| Crystal | Symmetry | Method | Calculated band gap [eV] |
|---|---|---|---|
| triclinic LiAg4Cl5 | No. 2 | B3LYP | 3.21 |